Computed values

compound & space group & method & result \\
\hline
CaSc2Pd9 & R-3m, rhombohedral & r²SCAN & C_abs/V of a small sphere in water (400–700 nm) 16 μm²/μm³; C_abs/V of a small sphere in water (700–1350 nm) 4.4 μm²/μm³ \\
Th4OsRhTe2 & P2/m, monoclinic & r2SCAN+rVV10 & bulk resistivity times mean free path along the axis where the product is largest 72.3 ×10⁻¹⁶ Ω m² \\
C7H8BrCuNO & P-1 & r2SCAN+rVV10 & single-crystal elastic constant C45 -1.1 GPa; single-crystal elastic constant C46 0.3 GPa; single-crystal elastic constant C56 -0.1 GPa \\
CsAsS2 & C2/c, monoclinic & r2SCAN+rVV10 & per-atom electron population of the occupied Cs(5p) states 6.0; DOS-weighted average of E − E_VBM over occupied Cs 5p states -7.95 eV; per-atom electron population of the occupied As(4s) states 1.8; DOS-weighted average of E − E_VBM over occupied As 4s states -10.11 eV; per-atom electron population of the occupied As(4p) states 2.8; per-atom electron population of the occupied S(3p) states 4.7 \\